Relaxed structures from a DFT study of a Ga vacancy near the interface of SiO2 on the polar faces of Al0.25Ga0.75N

They can include metastable forms and reference structures, such as a clean host or a free molecule. Learned potentials proposed many of the starting structures, and made any amorphous part.

A periodic cell (Al20Ga58H6N75O73Si33, charge -2, net moment 1 μB), relaxed in r2SCAN:
265
Lattice="11.4786 0 0 -0.4415 11.4701 0 0.8757 -0.6175 24.9292" pbc="T T T"
N 2.283 8.84 0.428
N 8.488 7.179 0.477
N 4.614 11.066 0.563
N 9.396 4.152 0.669
N 6.234 4.886 0.723
N 3.284 5.713 0.704
N 0.155 6.443 0.7
N 5.413 7.932 0.666
N 1.025 3.392 0.848
N 10.75 9.57 0.823
N 7.778 10.33 0.812
N 1.869 0.413 0.854
N 10.365 1.133 0.915
N 7.219 1.904 0.852
N 4.126 2.695 0.946
Ga 10.29 7.719 1.232
Ga 4.085 9.303 1.216
Ga 3.738 0.847 1.321
Ga 8.021 5.404 1.251
Ga 1.917 7.031 1.28
Ga 7.208 8.523 1.313
Al 1.044 10.064 1.296
Ga 6.784 0.085 1.355
Ga 9.003 2.389 1.418
Ga 2.78 3.974 1.438
Ga 11.143 4.698 1.35
Al 5.013 6.169 1.369
Al 9.475 10.853 1.438
Al 0.583 1.654 1.467
Ga 5.904 3.167 1.505
N 8.024 5.444 3.222
N 5.001 6.199 3.243
N 10.274 7.727 3.193
N 7.149 8.487 3.239
N 4.092 9.239 3.182
N 1.099 9.985 3.199
N 6.757 0.089 3.277
N 3.716 0.858 3.281
N 0.617 1.647 3.32
N 11.158 4.694 3.287
N 1.971 7.017 3.254
N 9.446 10.795 3.288
N 8.964 2.402 3.351
N 5.903 3.204 3.408
N 2.799 4.002 3.36
Ga 1.942 0.331 3.888
Ga 9.375 4.212 3.938
Al 6.308 4.98 3.925
Al 3.27 5.756 3.93
Ga 0.157 6.491 3.886
Ga 8.491 7.239 3.862
Al 5.407 7.982 3.892
Al 2.391 8.765 3.901
Ga 10.769 9.509 3.869
Ga 4.571 11.014 3.922
Ga 10.31 1.11 3.951
Ga 7.197 1.857 3.986
Ga 4.115 2.657 3.955
Ga 1.022 3.439 3.957
Ga 7.649 10.27 3.981
N 5.227 7.974 5.685
N 1.933 0.353 5.828
N 6.311 4.977 5.817
N 3.211 5.732 5.821
N 8.699 7.072 5.758
N 2.369 8.76 5.82
N 10.768 9.529 5.811
N 7.664 10.476 5.822
N 10.337 1.136 5.874
N 7.161 1.867 5.915
N 4.099 2.651 5.891
N 0.984 3.453 5.882
N 9.43 4.21 5.879
N 0.194 6.454 5.854
N 4.587 11.016 5.879
Al 1.942 6.99 6.422
Al 4.18 9.232 6.438
Ga 9.383 10.777 6.444
Al 6.781 0.061 6.475
Ga 3.704 0.835 6.48
Ga 0.612 1.634 6.475
Ga 8.964 2.382 6.456
Ga 5.881 3.202 6.497
Ga 2.77 3.965 6.461
Al 11.17 4.703 6.457
Ga 8.04 5.454 6.548
Ga 5.031 6.315 6.492
Ga 10.322 7.774 6.478
Ga 1.046 10.04 6.452
N 11.175 4.664 8.345
N 1.925 6.958 8.335
N 6.75 0.11 8.382
N 3.665 0.884 8.444
N 0.644 1.582 8.422
N 8.969 2.383 8.381
N 2.799 3.911 8.403
N 10.277 7.765 8.414
N 4.17 9.229 8.37
N 1.056 10.097 8.424
N 9.434 10.769 8.393
N 5.855 3.23 8.459
N 8.03 5.431 8.489
N 5.048 6.235 8.508
N 7.124 8.449 8.704
Al 4.111 2.674 8.944
Ga 0.11 6.462 8.942
Ga 2.383 8.766 8.9
Ga 7.631 10.221 8.946
Al 1.945 0.368 9.034
Ga 10.298 1.097 8.963
Ga 7.198 1.896 9.02
Ga 1.025 3.39 9.04
Ga 9.405 4.161 9.026
Ga 3.279 5.68 9.024
Ga 4.568 11.026 9.014
Al 6.309 4.959 9.142
Ga 8.487 7.255 9.114
Al 5.435 8.003 9.143
Ga 10.762 9.535 9.055
N 4.079 2.72 10.79
N 2.35 8.69 10.847
N 10.303 1.13 10.879
N 9.43 4.098 10.945
N 0.157 6.477 10.871
N 7.689 10.32 10.922
N 1.971 0.382 10.993
N 7.251 1.918 10.981
N 0.991 3.305 10.993
N 3.201 5.712 11.029
N 4.527 11.015 11.025
N 6.311 4.934 11.116
N 8.572 7.219 11.096
N 10.815 9.57 11.065
Al 1.879 6.951 11.153
N 5.309 8.069 11.199
Ga 6.793 0.112 11.526
Ga 3.784 0.979 11.452
Ga 11.195 4.67 11.516
Ga 1.156 10.039 11.535
Ga 9.423 10.831 11.464
Al 0.542 1.539 11.566
Al 9.014 2.365 11.563
Ga 5.82 3.083 11.58
Ga 7.217 8.544 11.624
Ga 2.745 3.89 11.66
Ga 8.162 5.406 11.68
Al 3.936 9.322 11.661
Ga 4.97 6.222 11.813
Ga 10.34 7.734 11.758
O 5.103 2.008 13.053
O 2.676 9.714 13.119
O 11.711 0.962 13.193
H 2.787 3.777 13.183
O 6.939 -0.054 13.309
O 9.306 2.128 13.263
O 11.371 5.114 13.271
H 10.649 7.871 13.258
O 8.669 5.203 13.414
O 7.523 8.918 13.427
O 4.968 6.017 13.655
O 9.084 11.035 13.81
Si 10.288 1.068 13.968
Si 7.505 10.402 14.029
Si 10.07 5.218 14.195
Si 5.229 2.28 14.651
O 3.285 7.702 14.7
Si 3.001 9.282 14.687
O 6.396 3.428 14.805
O 4.37 10.078 14.932
Si 4.142 6.351 14.989
O 3.753 2.715 15.167
O 10.083 6.55 15.17
O 10.167 4.014 15.271
O 2.99 5.233 15.288
O 10.63 1.459 15.507
O 5.64 1.032 15.588
O 6.918 10.448 15.561
O 1.168 3.222 15.707
Si 2.702 3.738 15.835
O 1.867 9.561 15.816
O 7.751 5.588 15.932
Si 5.388 10.924 15.854
Si 11.078 2.943 16.024
Si 7.135 4.068 16.097
Si 8.95 6.669 16.293
O 5.057 6.563 16.361
O 8.628 8.265 16.531
O 10.901 9.676 16.656
O 8.152 3.002 16.767
O 5.947 4.254 17.194
Si 0.953 9.407 17.156
O 2.994 3.76 17.408
Si 9.453 9.401 17.355
O 4.912 10.573 17.357
O 10.645 3.043 17.601
O 8.586 10.748 17.647
Si 5.598 5.755 17.69
O 9.478 6.188 17.753
O 1.053 7.947 17.907
Si 9.089 2.962 18.098
O 1.429 10.547 18.231
O 6.925 6.279 18.519
Si 3.127 4.608 18.752
O 4.391 5.628 18.751
Si 5.365 -0.44 18.904
O 8.893 1.589 18.909
O 1.822 5.548 18.938
Si 8.442 5.785 18.935
O 9.86 8.913 18.852
Si 8.46 0.044 18.984
O 4.465 0.905 19.087
O 8.604 4.172 19.081
O 6.885 -0.034 19.198
Si 1.377 7.07 19.261
Si 1.674 -0.369 19.758
O 3.361 3.442 19.834
O 4.434 9.747 19.788
O 2.093 1.178 19.972
O 2.611 7.814 19.989
Si 3.576 1.86 20.076
Si 9.949 9.842 20.189
O 11.17 10.891 20.157
O 8.913 6.51 20.294
O 11.582 6.878 20.263
O 8.64 10.768 20.285
Si 3.261 9.107 20.716
O 2.119 10.252 20.803
Si 10.201 7.124 21.067
O 10.084 8.721 21.321
O 4.36 1.888 21.478
O 5.767 -0.275 22.083
O 3.634 8.646 22.228
Si 5.25 1.151 22.588
O 10.11 6.458 22.566
O 6.148 8.631 23.131
O 5.34 4.165 23.224
O 1.543 7.317 23.224
O 6.459 1.926 23.34
O 10.213 1.92 23.346
O 11.476 4.284 23.267
O 2.751 4.712 23.314
O 8.777 4.089 23.352
O 7.404 6.258 23.38
O 8.2 -0.567 23.522
O 1.545 0.879 23.475
O 4.688 6.596 23.515
O 8.743 8.337 23.535
Ga 6.014 10.366 23.531
Si 2.688 8.383 23.55
O 2.013 9.876 23.636
O 10.332 10.362 23.576
O 4.117 0.677 23.72
Ga 7.017 3.708 23.728
Ga 1.19 5.574 23.688
Si 8.956 6.753 23.679
Si 10.208 3.46 23.786
Si 4.201 5.069 23.84
Si 6.15 7.236 23.828
Ga 11.281 0.597 23.881
Si 2.713 -0.048 24.03
Si 8.864 9.865 23.98
H 11.577 9.044 24.732
H 8.06 1.261 24.757
H 1.929 2.763 24.752
H 5.082 2.122 24.863

A periodic cell (Al20Ga58H6N75O73Si33, charge -1), relaxed in r2SCAN:
265
Lattice="11.4786 0 0 -0.4415 11.4701 0 0.8757 -0.6175 24.9292" pbc="T T T"
N 2.297 8.873 0.434
N 8.496 7.22 0.498
N 4.639 11.101 0.596
N 9.402 4.194 0.673
N 6.244 4.928 0.723
N 3.299 5.751 0.707
N 0.164 6.481 0.698
N 5.431 7.967 0.683
N 1.033 3.431 0.844
N 7.789 10.36 0.85
N 1.883 0.446 0.862
N 10.369 1.157 0.948
N 7.219 1.927 0.888
N 4.13 2.736 0.94
N 10.75 9.609 0.861
Ga 10.295 7.747 1.245
Ga 4.098 9.331 1.216
Ga 3.751 0.887 1.304
Ga 11.151 4.737 1.342
Ga 8.029 5.445 1.262
Ga 1.926 7.062 1.273
Ga 7.223 8.553 1.348
Al 1.054 10.096 1.286
Ga 6.804 0.104 1.403
Ga 9.011 2.434 1.406
Ga 2.787 4.016 1.428
Al 5.025 6.208 1.376
Al 0.596 1.691 1.454
Ga 5.905 3.215 1.494
Al 9.471 10.882 1.49
N 8.027 5.483 3.227
N 10.282 7.75 3.204
N 4.105 9.264 3.191
N 1.111 10.014 3.197
N 3.727 0.9 3.272
N 0.631 1.686 3.312
N 8.974 2.454 3.344
N 11.168 4.727 3.282
N 5.013 6.244 3.259
N 1.984 7.041 3.255
N 7.16 8.522 3.28
N 6.788 0.105 3.358
N 5.9 3.255 3.401
N 2.811 4.039 3.357
N 9.422 10.819 3.366
Ga 1.952 0.364 3.858
Ga 10.323 1.173 3.911
Ga 7.204 1.931 3.945
Ga 4.121 2.697 3.945
Ga 1.036 3.483 3.941
Ga 9.382 4.27 3.935
Al 6.322 5.028 3.932
Al 3.287 5.788 3.929
Ga 0.168 6.517 3.886
Al 5.425 8.016 3.915
Al 2.402 8.784 3.883
Ga 10.789 9.515 3.853
Ga 4.554 11.04 3.899
Ga 8.506 7.256 3.958
Ga 7.639 10.248 4.065
N 5.288 8.043 5.725
N 1.931 0.376 5.803
N 10.351 1.2 5.845
N 6.328 5.033 5.833
N 3.256 5.767 5.833
N 8.602 7.216 5.822
N 2.396 8.767 5.808
N 10.797 9.526 5.804
N 7.159 1.962 5.871
N 4.107 2.686 5.889
N 1.009 3.489 5.872
N 9.441 4.243 5.876
N 0.228 6.465 5.855
N 4.553 11.048 5.859
N 7.662 10.536 6.024
Ga 9.534 10.863 6.345
Al 6.68 0.238 6.375
Ga 0.64 1.682 6.433
Ga 8.963 2.454 6.411
Al 11.177 4.723 6.442
Al 1.955 6.997 6.41
Ga 10.269 7.728 6.415
Al 4.175 9.253 6.43
Ga 1.082 10.045 6.399
Ga 3.682 0.879 6.456
Ga 5.877 3.281 6.489
Ga 2.787 4.004 6.461
Ga 8.085 5.571 6.52
Ga 5.068 6.373 6.503
Ga 7.584 10.221 8.009
N 6.683 0.161 8.277
N 8.943 2.414 8.331
N 11.167 4.64 8.339
N 1.936 6.944 8.327
N 3.643 0.892 8.429
N 0.642 1.585 8.378
N 2.812 3.928 8.414
N 10.254 7.721 8.383
N 4.2 9.216 8.384
N 1.093 10.077 8.364
N 9.452 10.762 8.373
N 5.846 3.26 8.459
N 8.023 5.511 8.518
N 5.11 6.325 8.572
Ga 10.291 1.157 8.867
Al 4.108 2.677 8.949
Ga 0.116 6.429 8.917
Ga 2.392 8.738 8.897
Ga 10.831 9.454 8.912
Al 1.918 0.349 8.984
Ga 7.19 1.907 8.972
Ga 1.026 3.382 9.042
Ga 9.388 4.174 9.028
Ga 3.307 5.695 9.038
Ga 4.535 11.028 8.956
Al 6.319 4.972 9.171
Ga 8.549 7.259 9.241
Al 5.401 8.066 9.334
N 7.217 8.872 9.29
N 7.473 9.785 10.573
N 10.216 0.987 10.778
N 4.058 2.64 10.805
N 0.125 6.389 10.841
N 2.298 8.62 10.836
Ga 9.271 10.621 10.765
N 1.905 0.296 10.925
N 7.229 1.767 10.908
N 9.398 3.969 10.949
N 10.765 9.447 10.906
N 0.944 3.196 10.993
N 3.172 5.641 11.047
N 4.454 10.919 10.983
N 6.296 4.844 11.14
Al 1.836 6.874 11.164
N 8.555 7.097 11.175
Ga 6.743 -0.079 11.305
Ga 3.7 0.883 11.349
N 5.262 7.988 11.307
Al 0.457 1.401 11.543
Ga 11.161 4.579 11.518
Ga 1.062 9.969 11.485
Al 8.979 2.205 11.567
Ga 5.823 2.971 11.585
Ga 2.701 3.801 11.674
Ga 8.152 5.265 11.723
Al 3.849 9.252 11.712
Ga 10.35 7.665 11.754
Ga 4.926 6.106 11.866
Ga 7.179 8.317 11.867
O 7.274 -0.283 12.988
O 11.69 0.761 13.142
O 5.24 2.012 13.095
O 2.614 9.636 13.103
O 9.35 1.967 13.244
H 2.759 3.72 13.196
O 11.378 5.126 13.236
H 10.763 7.912 13.214
O 8.691 5.147 13.442
O 7.703 8.786 13.535
O 5.026 6.011 13.697
Si 10.326 0.934 14.025
Si 7.627 10.31 14.075
Si 10.103 5.215 14.206
O 9.123 10.961 14.243
Si 5.319 2.363 14.671
O 3.478 7.809 14.748
Si 2.989 9.336 14.695
O 6.468 3.517 14.82
O 4.225 10.345 14.858
Si 4.223 6.396 15.038
O 10.117 6.568 15.144
O 3.84 2.809 15.164
O 10.238 4.019 15.272
O 3.023 5.319 15.297
O 10.787 1.484 15.485
O 6.781 10.397 15.466
O 5.764 1.121 15.603
O 1.253 3.288 15.709
Si 2.776 3.813 15.848
O 1.852 9.536 15.821
Si 5.331 10.999 15.837
Si 11.172 2.962 16.02
O 7.807 5.631 15.951
Si 7.206 4.111 16.128
Si 9.003 6.712 16.291
O 5.13 6.567 16.407
O 8.658 8.303 16.497
O 10.918 9.719 16.673
O 8.235 3.035 16.757
O 6.031 4.269 17.244
Si 0.958 9.432 17.179
Si 9.459 9.445 17.339
O 4.854 10.619 17.33
O 3.083 3.83 17.415
O 10.727 3.052 17.595
O 8.563 10.777 17.605
Si 5.668 5.765 17.744
O 9.543 6.25 17.753
O 1.06 7.98 17.937
Si 9.17 2.985 18.089
O 1.454 10.58 18.235
O 6.997 6.304 18.551
Si 3.175 4.654 18.779
O 4.459 5.651 18.805
O 9.841 8.947 18.84
Si 5.355 -0.385 18.881
Si 8.463 0.08 18.95
O 8.942 1.612 18.892
O 1.87 5.595 18.95
Si 8.522 5.815 18.94
O 6.881 0.028 19.134
O 4.462 0.96 19.08
O 8.7 4.203 19.067
Si 1.414 7.11 19.285
Si 1.674 -0.338 19.761
O 4.445 9.813 19.79
O 3.36 3.476 19.855
O 2.091 1.209 19.983
O 2.657 7.856 19.995
Si 3.573 1.893 20.085
O 11.166 10.917 20.142
Si 9.938 9.873 20.176
O 8.979 6.519 20.312
O 11.634 6.925 20.308
O 8.625 10.796 20.256
Si 3.28 9.16 20.721
O 2.118 10.284 20.812
Si 10.242 7.166 21.092
O 10.082 8.763 21.319
O 4.358 1.905 21.49
O 5.81 -0.235 22.091
O 3.653 8.709 22.239
Si 5.264 1.18 22.592
O 10.144 6.515 22.601
O 5.357 4.213 23.216
O 1.568 7.346 23.221
O 6.162 8.677 23.159
O 8.79 4.121 23.347
O 11.492 4.306 23.271
O 2.766 4.747 23.324
O 10.217 1.943 23.381
O 6.457 1.966 23.362
O 7.424 6.298 23.391
O 1.555 0.916 23.502
O 4.705 6.641 23.526
Si 2.703 8.418 23.549
Ga 6.043 10.413 23.547
O 8.227 -0.516 23.565
O 8.748 8.38 23.56
O 10.354 10.383 23.608
O 4.137 0.679 23.725
Ga 7.03 3.751 23.72
Ga 1.198 5.607 23.68
Si 8.973 6.799 23.696
O 2.002 9.9 23.659
Si 10.217 3.493 23.787
Si 4.217 5.111 23.838
Si 6.17 7.275 23.84
Ga 11.29 0.62 23.898
Si 2.722 -0.024 24.035
Si 8.882 9.902 24.012
H 1.939 2.805 24.748
H 8.053 1.259 24.793
H 11.554 9.103 24.772
H 5.095 2.166 24.856

A periodic cell (Al20Ga58H6N75O73Si33, charge -1), relaxed in r2SCAN:
265
Lattice="11.4786 0 0 -0.4415 11.4701 0 0.8757 -0.6175 24.9292" pbc="T T T"
N 2.306 8.84 0.425
N 8.508 7.179 0.465
N 4.631 11.066 0.569
N 9.417 4.147 0.658
N 6.232 4.876 0.699
N 3.303 5.704 0.688
N 0.182 6.446 0.674
N 5.439 7.928 0.675
N 1.046 3.384 0.832
N 10.767 9.569 0.825
N 7.79 10.313 0.834
N 1.882 0.408 0.858
N 10.371 1.139 0.936
N 7.243 1.903 0.878
N 4.137 2.686 0.945
Ga 8.021 5.396 1.186
Ga 10.315 7.713 1.206
Ga 4.109 9.3 1.212
Ga 3.75 0.84 1.315
Ga 11.174 4.702 1.308
Ga 1.944 7.031 1.253
Ga 7.235 8.504 1.334
Al 1.063 10.059 1.289
Ga 6.799 0.077 1.353
Ga 9.023 2.405 1.435
Ga 2.795 3.972 1.423
Al 5.026 6.165 1.358
Al 9.489 10.849 1.437
Al 0.6 1.652 1.46
Ga 5.912 3.165 1.493
N 8.002 5.427 3.142
N 11.194 4.71 3.246
N 5.017 6.197 3.238
N 2.012 7.024 3.23
N 10.307 7.714 3.174
N 4.128 9.236 3.184
N 1.115 9.979 3.2
N 6.779 0.084 3.283
N 3.724 0.852 3.283
N 0.629 1.648 3.32
N 7.203 8.452 3.288
N 9.463 10.795 3.294
N 8.987 2.442 3.406
N 5.904 3.197 3.406
N 2.809 4.001 3.353
Ga 8.552 7.152 3.828
Ga 10.786 9.494 3.849
Ga 1.95 0.325 3.883
Ga 10.33 1.112 3.932
Ga 4.113 2.65 3.945
Ga 1.029 3.445 3.936
Ga 9.394 4.291 3.859
Al 6.311 4.973 3.898
Al 3.289 5.754 3.915
Ga 0.217 6.5 3.861
Al 5.434 7.972 3.905
Al 2.421 8.768 3.891
Ga 4.583 11.012 3.914
Ga 7.198 1.861 3.965
Ga 7.67 10.264 3.984
N 9.484 4.963 5.705
N 9.015 6.558 5.663
N 5.252 7.972 5.702
N 1.912 0.348 5.828
N 6.264 4.958 5.805
N 3.236 5.724 5.812
N 0.349 6.506 5.828
N 2.404 8.784 5.815
N 10.757 9.469 5.801
N 7.671 10.503 5.831
N 10.355 1.116 5.866
N 7.109 1.854 5.905
N 4.074 2.64 5.887
N 0.947 3.471 5.869
N 4.577 11.012 5.876
Al 11.255 4.831 6.443
Al 2.023 7.021 6.425
Al 4.193 9.233 6.443
Al 6.742 0.016 6.484
Ga 3.687 0.823 6.482
Ga 0.62 1.65 6.484
Ga 8.861 2.012 6.541
Ga 5.835 3.194 6.51
Ga 2.76 3.97 6.457
Ga 5 6.318 6.5
Ga 10.41 7.684 6.461
Ga 1.048 10.024 6.452
Ga 9.397 10.694 6.457
Ga 7.838 5.489 6.682
N 11.172 4.678 8.32
N 1.942 6.964 8.338
N 6.75 0.112 8.387
N 3.661 0.88 8.444
N 0.644 1.584 8.424
N 8.964 2.377 8.372
N 2.792 3.914 8.398
N 10.277 7.752 8.397
N 4.176 9.231 8.378
N 1.055 10.091 8.423
N 9.439 10.763 8.396
N 5.842 3.229 8.466
N 5.046 6.23 8.519
N 7.999 5.426 8.554
N 7.128 8.445 8.685
Ga 2.39 8.769 8.919
Al 1.947 0.362 9.045
Ga 10.32 1.078 8.99
Al 4.093 2.669 8.955
Ga 1.021 3.396 9.04
Ga 9.415 4.17 9.012
Ga 3.275 5.681 9.043
Ga 0.127 6.472 8.954
Ga 7.631 10.216 8.964
Ga 4.561 11.027 9.03
Ga 7.167 1.897 9.052
Ga 8.493 7.272 9.14
Ga 10.767 9.524 9.068
Al 6.274 4.949 9.198
Al 5.441 8.004 9.153
N 4.076 2.721 10.796
N 10.3 1.126 10.888
N 9.431 4.094 10.925
N 0.16 6.48 10.873
N 2.351 8.69 10.861
N 7.693 10.319 10.929
N 1.975 0.384 10.999
N 7.248 1.921 10.993
N 0.986 3.308 10.987
N 3.198 5.711 11.043
N 4.527 11.019 11.033
N 6.302 4.928 11.145
N 8.575 7.221 11.108
N 10.818 9.572 11.074
Al 1.88 6.953 11.184
N 5.312 8.069 11.207
Ga 6.795 0.107 11.535
Ga 3.788 0.985 11.487
Ga 11.193 4.671 11.519
Ga 9.422 10.827 11.512
Al 0.546 1.541 11.57
Al 9.016 2.368 11.571
Ga 5.809 3.08 11.61
Ga 7.216 8.545 11.642
Ga 1.163 10.043 11.566
Ga 2.739 3.889 11.67
Ga 8.161 5.403 11.684
Al 3.938 9.327 11.673
Ga 4.964 6.226 11.839
Ga 10.346 7.737 11.775
O 5.082 1.99 13.056
O 2.665 9.739 13.121
O 11.716 0.963 13.194
H 2.769 3.761 13.19
O 6.947 -0.047 13.314
O 9.314 2.134 13.265
O 11.373 5.117 13.267
H 10.665 7.872 13.271
O 8.677 5.18 13.404
O 7.529 8.921 13.436
O 4.968 6.006 13.668
O 9.091 11.037 13.778
Si 10.296 1.075 13.972
Si 7.506 10.405 14.037
Si 10.073 5.212 14.198
Si 5.219 2.275 14.659
O 3.275 7.701 14.66
Si 3.002 9.284 14.687
O 6.394 3.416 14.792
O 4.386 10.06 14.916
Si 4.13 6.355 14.993
O 3.747 2.723 15.166
O 10.077 6.548 15.159
O 10.171 4.008 15.267
O 2.978 5.237 15.29
O 10.629 1.454 15.511
O 5.626 1.023 15.587
O 6.923 10.458 15.566
O 1.166 3.218 15.712
Si 2.696 3.742 15.845
O 1.882 9.562 15.823
O 7.745 5.594 15.911
Si 5.384 10.916 15.855
Si 11.078 2.941 16.034
Si 7.128 4.075 16.084
Si 8.945 6.671 16.287
O 5.039 6.583 16.362
O 8.634 8.268 16.525
O 10.913 9.668 16.649
O 8.145 3.013 16.761
O 5.931 4.268 17.169
Si 0.962 9.404 17.162
O 2.993 3.762 17.414
Si 9.465 9.4 17.352
O 4.895 10.563 17.35
O 10.637 3.045 17.604
O 8.604 10.752 17.639
Si 5.591 5.765 17.684
O 9.472 6.183 17.743
O 1.067 7.942 17.905
Si 9.079 2.967 18.097
O 1.433 10.544 18.237
O 6.923 6.285 18.506
Si 3.132 4.609 18.76
O 4.393 5.632 18.752
O 9.873 8.915 18.849
Si 5.366 -0.445 18.898
O 8.883 1.592 18.902
Si 8.438 5.788 18.929
Si 8.466 0.042 18.973
O 1.827 5.546 18.951
O 4.475 0.904 19.09
O 8.594 4.175 19.081
O 6.891 -0.049 19.175
Si 1.384 7.07 19.264
Si 1.68 -0.367 19.762
O 3.377 3.441 19.838
O 4.442 9.743 19.786
O 2.098 1.18 19.969
O 2.612 7.815 20
Si 3.582 1.858 20.075
Si 9.954 9.846 20.186
O 11.178 10.891 20.169
O 8.912 6.516 20.286
O 11.583 6.883 20.259
O 8.645 10.772 20.277
Si 3.268 9.11 20.715
O 2.132 10.259 20.809
Si 10.202 7.13 21.056
O 10.08 8.725 21.321
O 4.356 1.879 21.485
O 5.794 -0.273 22.077
O 3.653 8.658 22.23
Si 5.256 1.144 22.584
O 10.12 6.46 22.557
O 6.165 8.637 23.146
O 5.358 4.175 23.184
O 1.562 7.318 23.214
O 10.22 1.909 23.34
O 11.491 4.277 23.259
O 2.77 4.711 23.297
O 6.456 1.92 23.354
O 8.788 4.081 23.354
O 7.42 6.259 23.379
O 1.554 0.879 23.494
O 4.707 6.601 23.522
O 8.751 8.342 23.535
Si 2.705 8.384 23.543
Ga 6.031 10.373 23.528
O 8.217 -0.557 23.559
O 2.012 9.869 23.645
O 10.35 10.355 23.615
O 4.132 0.655 23.721
Ga 7.022 3.701 23.703
Ga 1.208 5.573 23.657
Si 8.971 6.761 23.667
Si 10.223 3.45 23.769
Si 4.221 5.067 23.818
Si 6.171 7.237 23.831
Ga 11.288 0.597 23.888
Si 2.723 -0.057 24.031
Si 8.876 9.86 23.997
H 1.957 2.741 24.737
H 11.593 9.054 24.735
H 8.102 1.262 24.781
H 5.1 2.108 24.861
